Computed values

At the PBEsol+D3(BJ) level, the (0001) surface of α-quartz SiO2 (P3221) (9.1 Å film) shows an ionization potential of 8.36 eV. Experiment gives SiO2 (amorphous) an ionisation energy of 9.4 eV.
At the DFT-LDA level, the (11-20) surface of InGaNAs (P3m1) (5.6 Å film) shows an ionization potential of 4.99 eV.
At the HSEsol level, the ScCu2InO4 (010) surface (C2/m, monoclinic) (8.1 Å thin film) shows an ionization potential of 5.18 eV.
At the GGA-PBEsol level, the SnSiGe2 (11-20) surface (R3m, rhombohedral) (H-terminated 8.2 Å slab) shows an ionization potential of 4.52 eV.
At the GGA-PBEsol level, the (11-20) surface of InGaSb2 (P3m1) (6.8 Å film) shows an ionization potential of 4.83 eV.
At the PBE+D3 level, the (111) surface of Mg3P2 (Pn-3m) (10.4 Å film) shows an ionization potential of 3.92 eV.
At the r²SCAN level, a sheet of GeAsSe (Pnna, orthorhombic) (1-layer-thick film) shows an ionization potential of 5.92 eV.
At the DFT-LDA level, the (10-10) surface of wurtzite InN (P63mc) (9.2 Å film) shows an ionization potential of 5.46 eV.
According to GGA-PBEsol, the disodium oxide (111) surface (Fm-3m, cubic) (19.2 Å thin film) has an ionization potential of 3.10 eV.
At the HSEsol level, a (100) film of zirconium dioxide (roughly 7 angstroms thick) shows an ionization potential of 6.96 eV.
According to WC, a sheet of lead(II) selenide (Cmcm, orthorhombic) (N = 2 layers) has an ionization potential of 4.46 eV.
According to GGA-PBE, the (11-20) surface of In2PSb (R3m) (8.9 Å film) has an ionization potential of 4.84 eV.
At the AM05 level, the LiBeAs (100) surface (P4/nmm, tetragonal) (9.4 Å thin film) shows an ionization potential of 4.17 eV.
According to r²SCAN, the (11-20) surface of NaNCO (R3m) (5.2 Å film) has an ionization potential of 6.23 eV.
At the GGA-PBE level, the (11-20) surface of ScAlO3 (R3c) (5.1 Å film) shows an ionization potential of 6.43 eV.
According to GGA-PBE, the scheelite-type zirconium germanate (001) surface (5.3 Å thin film) has an ionization potential of 7.37 eV.
At the HSE06@PBE level, the AlBN2 (010) surface (Cm, monoclinic) (4.1 Å thin film) shows an ionization potential of 5.76 eV.
At the GGA-PBE level, the zinc selenate (001) surface (P2/c, monoclinic) (9.6 Å thin film) (remark: doubtful: the cells may differ in a second way, such as a distortion that only some of them made, so their differences needn't come from the stated change) shows an ionization potential of 8.20 eV.
According to HSE06@PBE, the Cd2SeTe (11-20) surface (P3m1, trigonal) (6.7 Å thin film) has an ionization potential of 6.06 eV.
According to r²SCAN, the Al5InN6 (010) surface (C2/m, monoclinic) (13.3 Å thin film) has an ionization potential of 4.54 eV.
According to PBE+D3, a sheet of Bi2SeTe2 (R3m) (2 layers) (remark: doubtful) has an ionization potential of 5.62 eV.
According to HSE03, the SnSi3 (10-10) surface (P-3m1, trigonal) (H-terminated 14.0 Å slab) (remark: doubtful: the step to a band edge, which was taken from another method's bands, may not hold here) has an ionization potential of 4.42 eV.
According to WC, the (10-10) surface of wurtzite BP (P63mc) (11.0 Å film) has an ionization potential of 4.83 eV.
At the GGA-PBEsol level, a sheet of Mo4TeS3Se4 (remark: doubtful) shows an ionization potential of 5.20 eV.